Calculated properties

CaMgHg$_{2}$Zn$_{3}$S$_{7}$ (space group Cm), at 1.5 GPa by DFT-r2SCAN -> volume per atom 22.6 Å³/atom
Ni$_{2}$HfGe$_{2}$ (space group I4/mmm) by MS0 -> volume per atom 14.1 Å³/atom
Fe$_{7}$Sn (space group I4/mmm) by PET-OMat-S (machine-learned potential) -> volume per atom 12.6 Å³/atom
Si$_{3}$GeC$_{4}$ (space group Amm2), at 6 GPa by r2SCAN0 -> volume per atom 10.7 Å³/atom
CuAl$_{2}$S$_{3}$I (space group Cm) by PET-OMat-S (machine-learned potential) -> volume per atom 22.7 Å³/atom
CsMgIrCl$_{6}$ (space group P312) by PET-MAD-S 1.6 (machine-learned potential) -> volume per atom 30.1 Å³/atom
Pb2CdSnS4 (space group R-3m) by DFT (LDA) -> volume per atom 22.9 Å³/atom
RbKNaSb (space group P$\bar{6}$m2) by DFT (LDA) -> volume per atom 36.5 Å³/atom
Sc$_{3}$O$_{4}$Br (space group P4/mmm) by DFT-HSE06 -> volume per atom 14.6 Å³/atom
HfSn$_{2}$Te$_{6}$ (space group C2/m), under uniaxial strain of -0.5% in the [001] direction by rev-vdW-DF2 -> volume per atom 31.2 Å³/atom
BaCaFeN$_{2}$ (space group C2/m) by DFT-PBEsol -> volume per atom 18.7 Å³/atom
Ni2AuIn2 (space group P3m1) by DFT-PBEsol -> volume per atom 16.6 Å³/atom
TiFe$_{3}$PtNi (space group Amm2) by MACE-MPA-0 (machine-learned potential) -> volume per atom 13.0 Å³/atom
MgZn$_{2}$SSe$_{2}$ (space group Imm2) by DFT-r2SCAN -> volume per atom 22.7 Å³/atom
Mn$_{3}$PtPdNi$_{7}$ (space group Pmmm), at 6 GPa by DFT-PBEsol -> volume per atom 11.3 Å³/atom
La2Co2Ga (space group R-3m) by DFT-r2SCAN -> volume per atom 25.6 Å³/atom